Q: What does r2SCAN+rVV10 give for Er₂RhSi₂B (134) [Fddd, #70]?
A: The surface energy is 1.66 J/m2.